DFT results

Q: What does r2SCAN+rVV10 give for BaThSbS (P4/nmm)?
A: The bulk modulus K is 65 GPa.

Task: estimate the r2SCAN result for the (10-10) surface of Mn3Fe3BP2 (P-62m).
Answer: E_vac − E_F 4.36 eV